Computed values

gaseous Ge(CF3), name: (trifluoromethyl)germanium | PBE0-D3(BJ)//ωB97X-D3(BJ) (remark: not checked against measurements) | IE_v: 8.31 eV | IP_ad (cation rearranges during geometry optimization): 7.40 eV | E(neutral) − E(anion) with both at the neutral equilibrium geometry: 1.67 eV | adiabatic electron affinity EA_ad: 1.79 eV | first VDE of the corresponding monoanion: 1.88 eV
gaseous MoCl4(PMe3), name: tetrachloro(trimethylphosphine)molybdenum | ωB97M-V//ωB97X-D3(BJ) (remark: not checked against measurements) | IE_v: 8.35 eV | first adiabatic ionization energy: 8.17 eV | E(neutral) − E(anion) with both at the neutral equilibrium geometry: 1.94 eV | adiabatic electron affinity EA_ad: 2.83 eV | first VDE of the corresponding monoanion: 3.36 eV
gaseous MnI(CO), name: carbonyliodomanganese | ωB97M-V//ωB97X-D3(BJ) (remark: not checked against measurements) | IE_v: 7.56 eV | first adiabatic ionization energy: 7.05 eV
gaseous Sb(CF3), name: (trifluoromethyl)antimony | B2GP-PLYP-D3(BJ)//ωB97X-D3(BJ) (remark: not checked against measurements) | IE_v: 9.03 eV | first adiabatic ionization energy: 9.04 eV | E(neutral) − E(anion) with both at the neutral equilibrium geometry: 1.68 eV | adiabatic electron affinity EA_ad: 1.78 eV | first VDE of the corresponding monoanion: 1.85 eV
gaseous P(NMe2), name: (dimethylamido)phosphorus | r2SCAN-D4//ωB97X-D3(BJ) (remark: not checked against measurements) | IE_v: 6.85 eV | first adiabatic ionization energy: 6.82 eV | E(neutral) − E(anion) with both at the neutral equilibrium geometry: 0.50 eV | adiabatic electron affinity EA_ad: 0.68 eV | first VDE of the corresponding monoanion: 0.70 eV
gaseous WO(OMe), name: methoxooxotungsten | PBE0-D3(BJ)//ωB97X-D3(BJ) (remark: not checked against measurements) | IE_v: 8.54 eV | E(neutral) − E(anion) with both at the neutral equilibrium geometry: 1.17 eV
gaseous BCl2(dmp), name: dichloro(3-dimethylaminopropyl)borane | B2GP-PLYP-D3(BJ)//ωB97X-D3(BJ) (remark: not checked against measurements) | IE_v: 9.61 eV | first adiabatic ionization energy: 8.72 eV
gaseous AlH, name: aluminium monohydride | r2SCAN-D4//ωB97X-D3(BJ) (remark: this method's mean absolute error is over its lab check's limit) | IE_v: 8.02 eV